Calculated properties

Compound  Symmetry  System  Functional  Remark  Dipolar ⁶³Cu hyperfine coupling A_dip (A∥ = A_iso + 2A_dip) [MHz]
alpha-quartz SiO2  -  Cu_i–B_Si, charge -1, spin 1/2, about C2 symmetry, nucleus: Cu with 2 O at 2.07 Å and 1 Si at 2.34 Å, part of the defect and with the most spin  DD-PBE0 on HSE06 geometries  transition-metal guests' couplings missed their lab check; this charge is never the stable one; the orbital term is left out, and may be large  39.4
wurtzite ZnO  P63mc  Cu on Zn's site next to a vacancy of Zn, charge -2, spin 1/2, about Cs symmetry, nucleus: Cu with 4 O at 1.82 to 2.08 Å, part of the defect and with the most spin  DFT-HSE06  transition-metal guests' couplings missed their lab check; the orbital term is left out, and may be large  284
rutile TiO2  P42/mnm  Cu on Ti's site, charge -2, spin 1/2, about C2h symmetry, nucleus: Cu with 6 O at 1.97 to 2.10 Å, part of the defect and with the most spin  DFT-HSE06  transition-metal guests' couplings missed their lab check; the orbital term is left out, and may be large  292